| Crystal | System | Theory | Remark | Lattice thermal conductivity (T = 300 K, boundary mean free path Λ_b = 20 nm) [W/mK] | Lattice thermal conductivity (T = 300 K, boundary mean free path Λ_b = 100 nm) [W/mK] | Lattice thermal conductivity (T = 300 K, boundary mean free path Λ_b = 1000 nm) [W/mK] |
|---|---|---|---|---|---|---|
| baddeleyite (zirconium oxide) | F atom occupying an O lattice site (F_{O}), 3-fold O site, q = +1, 1e20 cm⁻³ defects, no phonon-carrier scattering, isotropic average | HSE06 (partly with r²SCAN force constants) + T-matrix and Boltzmann transport | the same calculation in r2SCAN missed its lab check on dopants that give free carriers; the defect's scattering is probably a little low; the host's anharmonic force constants fit less well than usual | 4.96 | 7.39 | 9.87 |